At the GGA-PBE level, NiFe in P4/nmm, tetragonal (ε_biax = -1% in the (110) plane) shows a net magnetic moment μ of 1.6 μB/atom. Experimentally, unstrained Fe0.5Ni0.5 (alloy, Fm-3m) has a saturation moment per atom of 1.56 μB (single crystal, 300 K, disordered, volume magnetization).